DFT results

dried amorphous SiO2, with strained, exposed Si and 1.4 free OH per nm², aniline adsorbed, 1.45 nm² cell; optB88-vdW//r2SCAN+rVV10 (remark: not checked against measurements; one patch of a glass that a learned potential made; the slab has a lower form); E$_{ads}$ of the molecule (negative = bound): -1.87 eV